Calculated properties

Crystal & Space group & Case & Method & Remark & Result \\
\hline
one Co atom on free-standing monolayer 1H-MoSe2 with O in place of one Se of the upper face & - & - & r²SCAN+rVV10 & not checked against measurements; assumes that the spin changes freely & E$_b$(top→bottom) through the sheet, referenced to the landing site 1.52 eV; penetration barrier from below, relative to the landing site 1.50 eV \\
unimolecular gas-phase decomposition of TiCl(NH$_2$)$_3$ to TiCl(NH$_2$)$_2$ + NH$_2$ & - & - & CCSD(T)//ωB97X-D3(BJ) & not checked against measurements; some of this molecule's thresholds have a large triples correction & 0 K bond dissociation energy 3.73 eV \\
saddle point of the gas-phase MoOF$_4$ + SiCl(OSiH$_3$)$_3$ → MoOClF$_3$ + SiF(OSiH$_3$)$_3$ reaction & - & singlet path; second reactant: a molecular model of a chloride; surface modeled: silica & ωB97X-D3(BJ) & - & length of the developing silicon–fluorine bond 1.94 angstrom; Si–F Mayer bond order (forming bond) 0.46 \\
reaction Ru(cyclo[CCHCHCHCHCH])(chd)* → Ru(chd)* + cyclo[CCHCHCHCHCH]* on Ru/Si-terminated CsCl-type RuSi(110) & - & chd: 1,3-cyclohexadiene & r²SCAN+rVV10//rev-vdW-DF2 & this method puts whole depositions too far uphill & energy of reaction with all species adsorbed separately 0.14 eV \\
SiO$_2$/Al$_{0.25}$Ga$_{0.75}$N system (polar Al$_{0.25}$Ga$_{0.75}$N orientations) & - & mean line of the regular N atoms inside the Al0.25Ga0.75N in a stack & PBEsol ΔSCF on HSE06 geometries & one small model of the interface & N 1s binding energy relative to the Al$_{0.25}$Ga$_{0.75}$N VBM, calibrated to one measured peak 395.95 eV \\
polar Pca2₁ phase of ZrO$_2$ with 6.25 cat.% Y and compensating vacancies on 1.56% of O sites & - & (111) film at +2% biaxial strain, one quasi-random Zr30Y2O63 cell & HSE06 on r²SCAN+rVV10 geometries & not checked against measurements & calculated bandgap (counting any defect levels) 4.9 eV \\
gas-phase dissociation Pd(acac) → Pd + acac & - & acac: acetylacetonato & B2GP-PLYP-D3(BJ)//ωB97X-D3(BJ) & not checked against measurements & 0 K bond dissociation energy 2.63 eV \\
gas-phase reaction Ta(CF3)F4 → TaF4 + CF3 & - & - & a collision-limit estimate on ωB97M(2)//PBE0-D3(BJ) & not checked against measurements & log10 k$_∞$ (s⁻¹), upper bound, 200 °C -9.9; log10 k$_∞$ (s⁻¹), upper bound, 300 °C -4.9; log10 k$_∞$ (s⁻¹), upper bound, 400 °C -1.4 \\
a free-standing (111) film of 5 cation layers cut from polar orthorhombic (Pca21) ZrO2 & - & polar axis c, with 2 × (O replaced by 2 F) on each face per 46 Å² cell & r²SCAN+rVV10 & not checked against measurements & bulk energy of the parent phase with respect to monoclinic P21/c bulk 34.8 meV per cation \\
Al(CH$_3$)$_3$* on Rh(111) & - & - & r²SCAN+rVV10//rev-vdW-DF2 & the same calculation in rev-vdW-DF2 missed its lab check; the slab's lower magnetic state isn't used & binding energy to the surface (negative if bound) -2.65 eV; formation energy referenced to solid Al and gas-phase CH$_4$ and H$_2$ -0.47 eV \\
bare Cu(111) & - & bis(ethylcyclopentadienyl)ruthenium adsorbed on a full inhibitor layer of acetylacetone (enol) (bound by Hacac → C5H7O2* + ½ H2; 2.7 per nm²), less one molecule per cell,, 1.48 nm² cell & transition-state theory on optB88-vdW//r²SCAN+rVV10 & not checked against measurements; the inhibitors move aside, over an unknown barrier; with estimated vibrations & Arrhenius E$_{des}$ for intact molecular desorption at 250 °C 1.00 eV; log10 k$_{des}$ (k$_{des}$ in s⁻¹) for desorption of the intact molecule at 150 °C 6.3; log10 k$_{des}$ (k$_{des}$ in s⁻¹) for desorption of the intact molecule at 250 °C 8.6; log10 k$_{des}$ (k$_{des}$ in s⁻¹) for desorption of the intact molecule at 350 °C 10.1 \\
hydrolytic Si–N bond scission by H$_3$O⁺ in aqueous acid for silicon oxynitride modeled as the Si(NHSiH$_3$)(OSiH$_3$)(OH)-NHSiH$_3$ cluster & - & 3 further explicit waters, etchant at 1 mol/L, associative path & ωB97M-V/C-PCM//B3LYP-D4 & this method missed its lab check; the change with temperature is unreliable; ωB97M-V's Si-N barriers are far below those from measured etch rates & per-bond log10 TST rate (rate in s⁻¹) for 1 M etchant at T = 80 °C 3.2; per-bond log10 TST rate (rate in s⁻¹) for 1 M etchant at T = 160 °C 2.8 \\
Hf$_{0.5}$Zr$_{0.5}$O$_2$:Ba (3.12 cat%) in the monoclinic P21/c phase with compensating V_O on 1.56% of sites & - & clamped to the polar phase's (111) plane at +3% biaxial strain, in its own lowest orientation, one quasi-random Zr16Hf15BaO63 cell & r²SCAN+rVV10 & not checked against measurements & direction-averaged clamped-strain static permittivity 20.1; static ε^S$_{33}$ in the film frame, long axis at ~55° and twofold axis at ~55° to the film normal, normal within the obtuse monoclinic angle 20.7; one third of the trace of the optical dielectric tensor 4.83; lowest principal clamped static permittivity ε^S 16.6; intermediate principal static dielectric constant at constant strain 21.1; maximum principal static dielectric constant, strain-clamped 22.6 \\
the reaction AlH2(N(CH3)3)* → AlH(N(CH3)3)* + H* on Al-terminated γ-TiAl(110) & - & - & harmonic transition-state theory on RPBE//rev-vdW-DF2 & - & log₁₀ of the forward rate constant k$_f$ (s⁻¹) at 200 °C 10.3; log₁₀ of the forward rate constant k$_f$ (s⁻¹) at 300 °C 10.8; log₁₀ of the forward rate constant k$_f$ (s⁻¹) at 400 °C 11.1; log10 of the reverse rate constant in s⁻¹ at 300 °C, per site at unit coverages 9.1 \\
Si(CH$_3$)$_2$(OC(CH$_3$)(CHC(CH$_3$)(O)))(ads) on Ru(0001) & - & - & RPBE//rev-vdW-DF2 & the same calculation in rev-vdW-DF2 missed its lab check & ΔE$_{form}$ (ref. CH$_4$(g), H$_2$O(g), SiH$_4$(g), H$_2$(g)) 6.41 eV \\
gaseous MoClBr3⁻ & - & quartet, anion of: tribromochloromolybdenum & ωB97X-D3(BJ) & - & Mo Hirshfeld charge 0.38 e; Cl Hirshfeld charge -0.31 e; Hirshfeld q$_{min}$(Br) -0.38 e; most positive Hirshfeld charge on a single Br atom -0.31 e; Hirshfeld spin on Mo 2.47; Hirshfeld spin on Cl 0.13 \\
clean (100) surface of germanium with p(2×2) ordering of buckled dimers & - & - & PBEsol ΔSCF on r²SCAN+rVV10 geometries & a 3p hole stands in for the 3d one & Ge 3d5/2 core-level binding energy of an interior atom about 4 Å below the surface (relative to vacuum, calibrated against one experimental peak) 33.82 eV \\
H-covered Si(110) & - & gain peak (mostly the Si-H stretch of SiH bonded to Ge and two Si) in the infrared difference spectrum (after less before, reacting groups only, field normal to the surface, 20 cm-1 line width) of the step H* + H* → H2(g) (at two bonded surface atoms (Ge-H and Ge-H)), 1.3 nm² cell & r²SCAN+rVV10 & not checked against measurements; this method's intensities are noisy on Si and Ge, and weak ones by twofold or more; the product may have lower forms & height-matched single-line IR intensity gained per simulation cell 11 km/mol \\
amorphous Ga2O3 & - & Ga atom (bonded to 4 O; 2.38 Å from the defect) at an O vacancy holding one H (charge -1; as H on metal; the missing O was bonded to 4 Ga; nearest metals Ga at 1.2 Å, Ga at 1.5 Å, Ga at 3.2 Å, Ga at 3.4 Å and Ga at 3.4 Å) & r2SCAN & not checked against measurements; a learned potential made the glass; metals trap two of the electrons, and in HSE06 such forms are almost never as stable as charge +1; without the cell's charged background, about 0.2 eV higher per unit of positive charge; with the core hole its sign may differ & Ga 1s BE shift (initial state only) vs. mean Ga BE of the defect-free film -0.01 eV; Ga 1s binding energy shift without final-state effects, relative to the same atom in the absence of the defect -0.04 eV \\
gas-phase dissociative electron attachment e⁻ + Mg(NMe2)(OH) → Mg(NMe2)⁻ + OH & - & - & ωB97M-V//ωB97X-D3(BJ) & not checked against measurements & thermodynamic threshold (T = 0 K) 3.49 eV \\
[Fe(C$_5$H$_7$O$_2$)(H$_2$O)$_4$]2+ = [Fe(C$_5$H$_7$O$_2$)(OH)(H$_2$O)$_3$]+ + H+ (aqueous) & - & ligand, in any protonation state: acetylacetonate & PBE0-D3(BJ)/SMD//B3LYP-D4 with no outer waters and a literature proton hydration energy & the same calculation in ωB97M-V/SMD missed its lab check; the method's mean absolute error on like measurements is 4.1 log units & acid ionization constant (pK_a) at 25 °C 0.6 \\
gaseous ReBr5 & - & name: rhenium pentabromide & ωB97M-V//ωB97X-D3(BJ) & not checked against measurements & EA_v 3.55 eV \\
reaction 2 Al(CH3)3(g) + 5 MoO2Cl2(g) → Mo(s) + 4 MoOCl2(g) + 2 AlCl(g) + 6 CO(g) + 9 H2(g) & - & - & ωB97M-V with measured sublimation enthalpies & this method missed its lab check & ΔH$_{rxn}$(298 K) 12.35 eV \\
regular O atom near the interface of amorphous Al2O3 on ZnO(11-20) & - & 0.8 Å into the amorphous Al2O3 from interface 2, total charge +1, reaction: O-H → H on another O, sought towards the channel's middle & HSE06 & one path at one site in one model; the products have a lower arrangement; not checked against measurements & back-reaction barrier, E$_b$,rev 0.96 eV; energy of reaction (final minus initial state) 0.25 eV \\
orthorhombic GeAsSe & Pnna & substitutional hydrogen impurity at the selenium site (H$_{\mathrm{Se}}$) & DD-RSH-CAM & this method missed its lab check & most positive thermodynamically stable charge state 1 e; minimum stable charge state -1 e \\
bare amorphous InGaZnO4 & - & O atom (in ClMoO2; bonded to Mo) of reacted MoO2Cl2 (split into ClMoO2 (on Ga and O) and Cl (on Zn)), coverage 0.86 per nm² & r²SCAN ΔSCF on r²SCAN+rVV10 geometries & not checked against measurements; one small patch, and a learned potential made the glass; other products may be lower & O 1s CLS in the initial-state approximation, relative to O bonded to Mo in isolated MoO$_2$Cl$_2$ molecules 0.66 eV \\
hexagonal SnZnCa & P6$_3$mc & r2SCAN structure & LAK + Boltzmann transport with a constant relaxation time & the same calculation in r2SCAN missed its lab check on Hall coefficients for a constant mean free path; the mean Hall coefficient's sign depends on the scattering that is assumed & ordinary Hall effect (OHE) coefficient in a weak a-axis magnetic field at 295 K (negative for electrons) 73.1 ×10⁻¹⁰ m³/C; ordinary part of the weak-field Hall coefficient at 295 K for H//c (R$_H$ < 0 if electron-like) 42.9 ×10⁻¹⁰ m³/C; ordinary Hall coefficient R$_0$ in the weak-field limit at 295 K, averaged over directions (negative for electron-like carriers) 63.1 ×10⁻¹⁰ m³/C \\
gas-phase dissociative ionization e⁻ + GaMe(iPr) → Ga(iPr)⁺ + CH3 + 2 e⁻ & - & - & ωB97M-V//ωB97X-D3(BJ) & not checked against measurements & thermodynamic threshold (T = 0 K) 8.46 eV \\
180° domain wall on (110) in polar orthorhombic (Pca21) Zr$_{0.75}$Hf$_{0.25}$O$_2$ & - & a twin that exchanges a and b, by the operation (b,-a,-c), cations ordered with one Hf in each 12-atom cell & r2SCAN & not checked against measurements & difference in polarization between the two sides of the wall, O staying in its cation tetrahedron 103.6 μC/cm² \\
fcc Rh(100) under a thin melt-quenched SiO2 layer deposited with about 4 extra O atoms per nm² & - & layer of 43 atoms per nm², mean of 2 samples, 116 Å² surface cell & r2SCAN & not checked against measurements; a learned potential made the layer & fraction of reflected electrons with conserved in-plane wavevector 0.23; electron band-switching probability on reflection 0.51 \\
hexagonal Al$_2$Pt$_3$Sr & P6/mmm & - & r²SCAN+SOC & not checked against measurements; the lattice has imaginary phonons at 295 K in one or more functionals & areal ballistic conductance for transport normal to the (0001) plane 0.672 ×10¹⁵ S/m²; areal ballistic conductance for transport normal to the (10$\bar{1}$0) plane 0.217 ×10¹⁵ S/m²; areal ballistic conductance for transport normal to the (11$\bar{2}$0) plane 0.228 ×10¹⁵ S/m²; areal ballistic conductance for transport normal to the (10$\bar{1}$1) plane 0.563 ×10¹⁵ S/m²; orientation-averaged ballistic conductance per unit area 0.417 ×10¹⁵ S/m² \\
lone molybdenum atom on a free-standing one-layer 1T-PtS$_2$ membrane with two S vacancies, one in each face and as near each other as possible & - & - & RPBE on r²SCAN+rVV10 geometries & the same calculation in r2SCAN+rVV10 missed its lab check; includes a lasting relaxation of the sheet; the empty opening is metastable; a lower state that displaces an atom of the sheet isn't counted & −ΔE$_{ads}$ at the most stable site, relative to the free atom 3.72 eV; energy of the lowest-energy site referenced to the adatom on the pristine sheet -1.92 eV \\